{"formula": "ZnGa₃", "sg": "P4/mmm", "case": "+1% [110] uniaxial strain", "xc": "WC", "near-Fermi-level density of states (DOS, window half-width ≈ 0.2 eV) [states/eV per atom]": 0.402, "avg. Fermi velocity v_F [10⁵ m/s]": 11.68}
{"formula": "MnPd₈", "sg": "I4/mmm", "xc": "LDA", "near-Fermi-level density of states (DOS, window half-width ≈ 0.2 eV) [states/eV per atom]": 1.506, "electron spin polarization in an energy window around E_F [%]": 16.22, "largest atomic spin magnetic moment [μ_B]": 3.728}